Simulation summary

We ran r2SCAN+rVV10 on the band of the wag of CH2 bonded to C and N (mixed with the umbrella of CH3 bonded to C; 2 modes per cell) at the reacting site before the step O-H* + (O)2Hf(NEtMe)2* → (O)3Hf(NEtMe)* + HNEtMe (earlier: Hf(NEtMe)4 binds at O-H and loses NEtMe as HNEtMe, then the grafted group loses NEtMe as HNEtMe to another O-H) on amorphous SiO2 with 4.1 OH per nm² (1.5 nm² cell) (remark: such values missed their lab check in r2SCAN+rVV10; one small patch, and a learned potential made the glass) and found that its intensity-weighted average harmonic wavenumber is 1381 cm^-1.